Calculated properties

| formula | symmetry | system | functional | heat of formation [eV atom⁻¹] | measured |
|---|---|---|---|---|---|
| Zr2CoNi | Fm-3m | - | r²SCAN | -0.30 | - |
| Cu5Au7 | C2/m | - | r²SCAN | -0.02 | - |
| Y3Mg3N | Fd-3m | - | r²SCAN | -0.58 | - |
| Cu6SnWS8 | P-4m2 | - | HSE | -0.42 | - |
| V64Al31C32Sb | P-6m2 | - | r²SCAN | -0.58 | - |
| ε-Cu3Sn | Cmcm | - | r²SCAN | 0.03 | Cu3Sn (phase not stated): formation enthalpy -8 kcal/mol (298 K) |
| ZnSb2O4 | P42/mbc | - | r²SCAN | -1.48 | - |
| Mg14HgZnO16 | P4/mmm | - | HSE | -2.49 | - |
| CrZr31N32 | Pm-3m | spin polarization neglected | r²SCAN | -1.88 | - |
| FeVTe2 | P-3m1 | - | HSE | -0.66 | - |
| Rb2CaWO2(PO4)2 | C2 | - | r²SCAN | -2.63 | - |
| Zr5Si2As2 | Cmce | - | r²SCAN | -1.14 | - |
| La3Cu28ZrO48 | Fmm2 | - | r2SCAN+U | -0.98 | - |
| YMn2Ge2 | I4/mmm | spin polarization neglected | r²SCAN | -0.17 | - |
| LiSn4Te5 | C2/m | - | r2SCAN+rVV10 | -0.40 | - |
| Bi3TaO7 | P-1 | - | r²SCAN | -1.92 | - |
| Li3NiSb4O12 | P1 | - | r²SCAN | -1.67 | - |
| Mg7Zn16AlAs16 | C2/m | - | B3LYP | -0.39 | - |
| YScIn | P63/mmc | - | r2SCAN+rVV10 | -0.47 | - |
| CaMg28PdCr2O32 | Fmm2 | - | HSE | -2.64 | - |
| Y16MnW7O48 | P1 | - | r²SCAN | -3.23 | - |
| Ba3NiO5 | I4/mcm | - | r²SCAN | -2.24 | - |
| Ba2GeTe4 | P21/m | - | r2SCAN+rVV10 | -1.24 | - |
| Ta2NbSe2S4 | Cm | - | r²SCAN | -1.13 | - |
| NaSc3Te4 | I4/mmm | - | r2SCAN+rVV10 | -1.32 | - |
| FePd15Se32 | P-1 | - | r²SCAN | -0.30 | - |
| Hf2Zr2O | P4/mmm | - | r²SCAN | -1.17 | - |
| Ho8CoCu8Pb7 | Fmm2 | - | r²SCAN | -0.38 | - |
| SbPO4 | P21/m | - | vdW-DF-cx | -1.93 | - |
| Sn2Te3 | R-3m | - | r2SCANh | -0.20 | - |
| SrWO4 | P21/c | - | r2SCAN+rVV10 | -2.88 | SrWO4 (tetragonal, I41/a): formation enthalpy -1639.7 kJ/mol (298 K) |
| Ag3PS4 | Pmn21 | - | r2SCANh | -0.30 | - |